Calculated properties

* cubic CSi (space group F-43m), coherent twin boundary on (111), twinned by rotation, polarity preserved: HSE06 on r2SCAN geometries (remark: not checked against measurements) fault energy per unit area -6.4 mJ/m²
* InAs (F-43m) with B replacing 3.12% of the In atoms (5.6×10²⁰ cm⁻³), periodically repeated neutral impurities, r2SCAN+rVV10 lattice of the pure host: r²SCAN (remark: not checked against measurements) mean linear eigenstrain of the cell -0.660 %, dopant-induced linear strain normalized to dopant density -11.88 Å3, calculated strain-only band gap change ΔE_g on doping 0.109 eV
* In-Ga-Zn oxide (amorphous, 4:2:3 metal atomic ratio), O atom (bonded to 2 In and 1 Ga at 1.83 to 2.17 Å), sample 1, generated by quenching, no defect introduced: HSE06 on r2SCAN geometries (remark: such values missed their lab check; a learned potential made the glass) nuclear quadrupole coupling constant C_Q of ¹⁷O 4.80 MHz
* gaseous ZrCl3(OSiH3), name: trichloro(siloxo)zirconium: PBE0-D3(BJ)//ωB97X-D3(BJ) (remark: not checked against measurements) vertical ionization energy 11.01 eV, adiabatic IP 10.69 eV, vertical electron affinity EA_v 0.51 eV, adiabatic EA 1.23 eV, E(neutral) − E(anion) at the anion's equilibrium geometry 2.12 eV
* Ga2O3 in the amorphous state, O atom (bonded to 3 Ga; 2.57 Å from the defect) at interstitial H (charge +1; as a hydroxyl; nearest metals Ga at 2.4 Å, Ga at 2.5 Å, Ga at 2.6 Å, Ga at 2.6 Å and Ga at 2.7 Å): LAK on r2SCAN geometries (remark: such values missed their lab check; a learned potential made the glass) nuclear quadrupole coupling constant C_Q of ¹⁷O 6.30 MHz
* elementary step cyclo[C(C(CH)(CH3))CHCHC(CH3)CHCH]* -> cyclo[C(C(CH)(CH3))CHCHC(CH2)CHCH]* + H* on the Ru(10-11) surface: r2SCAN+rVV10//rev-vdW-DF2 (remark: the same calculation in rev-vdW-DF2 missed its lab check) activation barrier relative to the adsorbed reactant 0.09 eV
* clean TiN(100), MoF6 adsorbed on a full inhibitor layer of 3-hexyne (bound by hexyne → C6H9* + ½ H2; 2.8 per nm²), 1.78 nm² supercell, gas pressure 10 Pa: transition-state theory on r2SCAN+rVV10 (remark: not checked against measurements; its electronic state is in doubt; with estimated vibrations) log10 θ_mol,eq (fractional, non-reactive) at 400 °C 0.0
* gas-phase protolysis Rh(Me-amd)(CO)2 + CH3OH → Rh(CH3O)(CO)2 + HMe-amd, HMe-amd: N,N'-dimethylacetamidine, Me-amd: N,N'-dimethylacetamidinate: r2SCAN-D4//ωB97X-D3(BJ) (remark: the same calculation in ωB97M-V missed its lab check on transition metals' reaction enthalpies) reaction enthalpy ΔH_r (298 K) 115.9 kJ mol⁻¹
* clean C54-TiSi2(001), N atom (bonded to H and 2 C, and to Ti of the surface) of intact adsorbed HNMe2, coverage 0.64 × 10¹⁴ cm⁻²: RPBE ΔSCF on r2SCAN+rVV10 geometries (remark: not checked against measurements; the thin slab distorts; the surface is metastable, as it has a lower form) core-level N 1s binding-energy shift (relative to N bonded to H and 2 C in gaseous HNMe2, after adding the adsorbate-free surface's work function) -0.58 eV
* gas-phase dissociative ionization e⁻ + Pd(PMe3) → Pd⁺ + PMe3 + 2 e⁻: B2GP-PLYP-D3(BJ)//ωB97X-D3(BJ) (remark: not checked against measurements) thermochemical threshold at 0 K 10.55 eV
* otherwise H-covered Ge(001)-2×1 under −1.5% in-plane strain, reaction Cl* + H* → HCl(g) (recombinative desorption; both atoms leave one Ge atom) with both atoms from the first of two neighbouring top atoms that aren't dimerised (GeH-Cl and GeH-H), surface cell area 2.48 nm²: transition-state theory on RPBE//r2SCAN+rVV10 (remark: r2SCAN+rVV10 missed its lab check on barriers) base-10 logarithm of the barrier-crossing rate constant in s⁻¹ at 300 °C 0.4, base-10 logarithm of the barrier-crossing rate constant in s⁻¹ at 400 °C 2.4, base-10 logarithm of the barrier-crossing rate constant in s⁻¹ at 500 °C 3.9
* interstitial F at the (112)[1-10] symmetric tilt grain boundary in C11b MoSi2, most stable site, one solute atom per 0.82 nm²: r²SCAN shortest F-Si distance from the solute 1.74 Å, shortest F-Mo distance from the solute 2.13 Å, Bader partial charge of the F impurity atom -0.92 e, Voronoi volume V_V of solute F 14.0 Å3
* In-Ga-Zn oxide (amorphous, 3:1:2 metal atomic ratio), O atom (neighbours Zn at 1.83 Å (which has 3 O), Ga at 1.93 Å (5 O), In at 2.07 Å (5 O); 2.55 Å from the defect) at interstitial H (charge -1; as H on metal; nearest metals Zn at 1.7 Å, Ga at 1.8 Å, In at 2.6 Å, Ga at 3.2 Å and Zn at 3.2 Å): HSE06 on r2SCAN geometries (remark: such values missed their lab check; a learned potential made the glass; usually not the lowest form at this charge) nuclear quadrupole coupling constant C_Q of ¹⁷O 4.06 MHz, quadrupole asymmetry parameter η 0.23
* Si–H bond cleavage by aqueous HF in Si(OSiH3)2(SiH3)-H (a cluster model of the native oxide on Si), microsolvated by 3 extra waters, 1 mol/L etchant, associative route: LC-ωPBE-D3(BJ)/SMD//B3LYP-D4 (remark: this method missed its lab check; the change with temperature is unreliable) common logarithm of the transition-state theory (TST) rate per bond per second in 1 molar etchant at 80 °C -1.0
* wurtzite AlN with Ga on 12.5% of the cation sites and Y on 12.5% of the cation sites, stress-free, one quasi-random Al36Ga6Y6N48 cell, single domain: r2SCAN+rVV10 (remark: not checked against measurements) piezoelectric stress coefficient e33 1.66 C m⁻², piezoelectric stress coefficient e31 -0.67 C m⁻², piezoelectric stress coefficient e15 -0.39 C m⁻², effective thin-film piezoelectric coefficient e31,f -1.31 C m⁻²
* a-SiO2-coated a-InGaZnO4 (model structure 2), Si atom (bonded to 4 O at 1.57 to 1.77 Å; 2.1 Å from the defect's centre; 5.9 Å into the amorphous SiO2 from the interface) at an O vacancy (charge +2; 4.4 Å into the amorphous SiO2 from the interface) in a stack: r2SCAN ΔSCF on HSE06 geometries (remark: atoms' shifts narrowly missed their lab check; one small model of the interface; not converged with the cell's size; a final state kept from drawing electrons into an empty level; the frozen core made Si's shifts 12% too large in test molecules) ΔE_B(Si 2p) referenced to the average line position inside the a-SiO2 layer without the defect 2.43 eV
* Σ5 (001) twist grain boundary in CsCl-type NiAl: RPBE (remark: not checked against measurements) W_sep 3.17 J/m²
* clean (110) surface of molybdenum, reaction [C5H7O2]* + MoCp2H2 → H* + [C5H7O2]MoH(C5H5)2* (MoCp2H2 = bis(cyclopentadienyl)dihydridomolybdenum) at a full inhibitor layer of acetylacetone (enol) (bound by Hacac → C5H7O2* + ½ H2; 3.3 per nm²), less one molecule per cell,, 1.54 nm² surface unit cell: optB88-vdW//r2SCAN+rVV10 (remark: not checked against measurements; from a constrained structure, not a true saddle) transition-state energy referenced to the reactants at infinite separation 4.17 eV, reaction barrier from the adsorbed state 5.10 eV
* amorphous ternary oxide containing gallium and zinc in a mole ratio of 1 to 1, O atom (neighbours Ga at 1.85 Å (which has 4 O), Zn at 1.87 Å (4 O), Zn at 1.94 Å (4 O); 2.51 Å from the defect) at interstitial H (charge 0; as H on metal; nearest metals Zn at 1.8 Å, Zn at 1.9 Å, Zn at 3.0 Å, Ga at 3.2 Å and Zn at 3.3 Å): r²SCAN (remark: a learned potential made the glass; the structure isn't a minimum in HSE06; this form is never the stable one in HSE06) ¹⁷O a_iso -28.3 MHz, ¹⁷O hyperfine tensor eigenvalue closest to zero -8.3 MHz, oxygen-17 principal hyperfine parameter A of intermediate magnitude -8.6 MHz, ¹⁷O hyperfine principal value (largest in magnitude) -67.9 MHz
* Cu2HfIn (space group Fm-3m), (110) top surface, current in that plane and perpendicular to [1-10], single crystal with fully diffuse surfaces: r2SCAN + a Boltzmann size-effect model (remark: not checked against measurements; its bulk resistivity comes from a calculation that missed its lab check) film resistivity ρ at t = 5 nm, T = 295 K 20.6 micro-ohm cm, film resistivity ρ at t = 10 nm, T = 295 K 17.0 micro-ohm cm, film resistivity ρ at t = 20 nm, T = 295 K 14.9 micro-ohm cm
* gas-phase dissociation SiF2(NHMe)⁺ → SiF(NHMe) + F⁺: ωB97M-V//ωB97X-D3(BJ) (remark: not checked against measurements) D(0 K) 14.57 eV
* gaseous CdCl2 in the saturated vapor over solid CdCl2, layered structure, space group R-3m, 1 formula unit per primitive cell: r2SCAN-D4//rev-vdW-DF2 (remark: the same calculation in rev-vdW-DF2 missed its lab check on differences between like compounds; melting and decomposition are ignored) gas-phase mole fraction at the 1 Torr saturation temperature 0.99
* amorphous Al2O3 film surface with an areal OH density of 7.2/nm², reaction O-H* + CoCp2 → O-Co(C5H5)* + CpH (CoCp2 = bis(cyclopentadienyl)cobalt), 1.11 nm² surface unit cell: r2SCAN+rVV10 (remark: its electronic state is in doubt; one patch of a glass that a learned potential made; the slab has a lower form) d(Co–O) of the new bond in the product 2.01 Å
* reaction Rh(cod)* → Rh(cyclo[CH2CH2CHCHCH2CHCHCH])* + H* on Rh(111), cod: 1,5-cyclooctadiene: r2SCAN+rVV10//rev-vdW-DF2 (remark: this method puts whole depositions too far uphill; the slab's lower magnetic state isn't used) ΔE_r (each adsorbed species calculated separately) 0.09 eV
* gas-phase CH3OH activation by RhCl(CO)2 through oxidative addition to yield RhH(CH3O)Cl(CO)2: ωB97X-D3(BJ) O···H separation in the product after cleavage of this bond 2.71 Å, product Mayer bond order for the broken oxygen–hydrogen bond 0.03, Rh-O distance in the product (new bond) 1.93 Å, MBO(Rh–O) for the new bond in the product 0.75, Rh-H distance in the product (new bond) 1.50 Å, MBO(Rh–H) for the new bond in the product 0.93
* cubic InP (space group F-43m), extrinsic stacking fault on (111), repeat distance 55 Å: TASK on r2SCAN geometries (remark: not checked against measurements; a shift away from the gap comes only from the repetition) calculated decrease in band gap -0.006 eV, ΔE_v relative to the perfect crystal 0.007 eV, conduction band offset relative to the perfect crystal (positive upward) 0.013 eV
* F on O's site in a stack of amorphous Al2O3 between Pt(111) electrodes, 2.5 Å from the electrode's outer plane at interface 1, at a site bonded to 2 Al + 1 Pt, 9.9×10¹³ per cm²: r²SCAN (remark: one site in one model; not checked against measurements) formation energy at the metal gate Fermi level, chemical potentials from F2 and O2 molecules -1.00 eV
* the gas-phase dissociation MoCp2(OMe)2⁻ (rearranged) → MoCp(OMe)2 + Cp⁻: ωB97M-V//ωB97X-D3(BJ) (remark: not checked against measurements; a ground state's spin is unsure) D(0 K) 1.26 eV
* single gas-phase pair of neutral N and Cs atoms, lowest-lying state found, classical elastic scattering, repulsive part of the interaction, vs. relative kinetic energy: scalar-relativistic CCSD(T) (remark: not checked against measurements) transport cross-section σ_tr at E = 100 eV 3.14 Å², transport cross-section σ_tr at E = 300 eV 1.85 Å², transport cross-section σ_tr at E = 1000 eV 0.878 Å², transport cross-section σ_tr at E = 3000 eV 0.391 Å²
* amorphous InGaZnO4 of low density (4.75 g/cm³), O atom (bonded to 2 Ga and 1 Zn; 2.95 Å from the defect) at interstitial H (charge -1; as H on metal; nearest metals In at 1.8 Å, Ga at 3.0 Å, Ga at 3.0 Å, In at 3.0 Å and Zn at 3.1 Å): r²SCAN (remark: not checked against measurements; a learned potential made the glass; usually not the lowest form at this charge; without the cell's charged background, about 0.2 eV higher per unit of positive charge; with the core hole its sign may differ) ΔE_B(O 1s, initial state) with respect to the pristine-film O average 0.35 eV, initial-state O 1s core-level binding energy shift relative to the same atom in the defect-free structure -0.13 eV
* cubic Al3Sc (space group Pm-3m), Ir dopant on an Al site: r²SCAN Ω_rel (supercell size: 216 sites) -3.9 Å3, d_min(defect–Al) 2.76 Å, Q_Bader(Ir), defect atom -3.50 e
* single Bi atom on freestanding pristine monolayer 1T-SnS2, adsorbed state, 48-atom supercell of the sheet: r2SCAN+rVV10 (remark: the spin state depends on the k-mesh) highest occupied level relative to vacuum on the atom side -5.29 eV, LUMO energy relative to the vacuum level on the atom's side -5.19 eV